Computed values

* orthorhombic Hf5ZrFeSn2 (#38): PBEsol V/N 20.2 Å3/atom
* orthorhombic La2Au4Ag3 (#69): PBEsol V/N 20.7 Å3/atom
* Cs3Rb2CuBiSb (R3m): PET-OMat-S (machine-learned potential) V/N 44.8 Å3/atom
* tetragonal Pt2Ag3 (#84): EAM (force field) V/N 15.8 Å3/atom
* tetragonal Y2ScIn2 (#127): r2SCAN+D3(BJ) V/N 27.0 Å3/atom
* TlCdSbBr6 (P312): MACE-MPA-0+D3(BJ) (machine-learned potential) V/N 36.9 Å3/atom
* orthorhombic TiAl3Co2Cu4 (#38): PBEsol V/N 12.1 Å3/atom
* tetragonal Fe8Zn (#139): PET-OMat-S (machine-learned potential) V/N 11.7 Å3/atom